{"compound": "LaNbO4", "space_group": "P2/c", "system": "electrons", "method": "r2SCAN with spin–orbit coupling", "Seebeck coefficient at 600 K (doping 1e+18 per cm³) [μV/K]": -736, "Seebeck coefficient at 600 K (doping 1e+19 per cm³) [μV/K]": -538, "Seebeck coefficient at 600 K (doping 1e+20 per cm³) [μV/K]": -341, "Seebeck coefficient at 600 K (doping 1e+21 per cm³) [μV/K]": -160}
{"compound": "ordered BeTe0.5S0.5", "space_group": "I-42d, tetragonal", "method": "DFT-r2SCAN", "vibrational free energy (50 K) [meV/atom]": 62, "vibrational free energy (100 K) [meV/atom]": 60, "vibrational free energy (200 K) [meV/atom]": 50, "vibrational free energy (298 K) [meV/atom]": 33, "vibrational free energy (600 K) [meV/atom]": -58, "vibrational free energy (1000 K) [meV/atom]": -234}